DFT results

DFT-LDA gives Cd$_{2}$Hg$_{3}$S$_{2}$Te$_{3}$ (Imm2, No. 44) a calculated energy gap of 0.00 eV.
GW (G0W0@PBE) gives SnSi$_{3}$ (P-4m2, No. 115) a calculated energy gap of 0.66 eV.
r²SCAN gives Co4RuSi5 (P4/m) a calculated energy gap of 0.00 eV.
HSE12s gives HfRh$_{5}$ (Cmmm, No. 65) a calculated energy gap of 0.00 eV.